Calculated properties

At the HSE06 at r2SCAN's lattice level, Li on Zn's site next to Li on Zn's site in zinc-blende ZnSe (space group F-43m) (charge 0, Cs symmetry, local vibrational mode: the highest of 4) shows a vibrational wavenumber in the harmonic approximation using a cell with 64 sites and a single k point of 502 1/cm.
At the PBEsol on HSE06 geometries level, Ga on Al's site next to a vacancy of Al in wurtzite AlN (space group P63mc) (charge -2, spin 1/2, about Cs symmetry, nucleus: Ga with 4 N at 1.91 to 1.95 Å, part of the defect, 1.92 Å from the atom with the most spin) shows a ⁶⁹Ga quadrupole coupling constant of -15.1 MHz and a ∫(ρ↑ − ρ↓) dV over the atom's Voronoi cell of 0.000 electrons.
According to PBEsol on HSE06 geometries, the O-O pair (O_{i}–O_{i}) in bixbyite Y2O3 (q = -1, S = 1/2, approximately C1 symmetry) (remark: this charge is never the stable one) has a combined contribution of all oxygen atoms to the net spin magnetisation of 0.99 electrons and a combined contribution of all yttrium atoms to the net spin magnetisation of 0.01 electrons.
According to RPBE, the Σ3 (111)[1-10] symmetric tilt grain boundary in fluorite CoSi2 (pulled along its normal at 0 K with the lateral lattice held, 30-site bicrystal 3.8 Å across at its narrowest with boundaries 15 Å apart, 450 eV cutoff) (remark: not checked against measurements; a lower structure of the boundary may exist; the cell has a further fault beside this boundary; usually a few % past an instability) has an ideal tensile strength (maximum normal stress) of 24.6 GPa.
At the DFT (r2SCAN) level, V_O near the a-HfO2/a-Al2O3 interface (mixed Al/Hf coordination (1 Al, 2 Hf), 0.1 Å inside a-Al2O3 from interface 1, E_F at the top of the a-HfO2 valence band, μ set by molecular O2) (remark: one site in one model; the defect moves or rebonds away from this site; a lower structure may be missing; not checked against measurements) shows a defect formation energy in charge state +2 of -1.23 eV.
At the DFT (r2SCAN) level, a Ga vacancy near the HfO2/GaN(0001) interface (6.1 Å into GaN from interface 1, Ga-face GaN (0001) / HfO2, 4-fold N coordination) (remark: one site in one model; shallow levels aren't counted; the defect moves or rebonds away from this site) shows a most stable defect charge state with the Fermi energy at the valence-band maximum of GaN of 3 e and a q (E_F at GaN CBM) of -3 e.
According to rev-vdW-DF2, an ordered monolayer of the thiol C7H8S (R-SH → RS* + H*, R = benzyl, H* on a surface anion) on bare monoclinic WO3(001) substrate (remark: this kind of calculation missed its lab check; at one density or more, protons moved, so the layer isn't quite the equation's product) has an energetically most favourable coverage on a per-molecule basis, of 1.84 and 3.69 of 3.69 molecules/nm².
According to r2SCAN+rVV10, La incorporated on the Mg sublattice in ZnMgSe2 (space group P-4m2) (ordered phase of the alloy) has a nearest-neighbour La–Se distance, charge state +1 of 2.83 Å and a magnitude of the La displacement from its lattice site for defect charge +1 of 0.04 Å.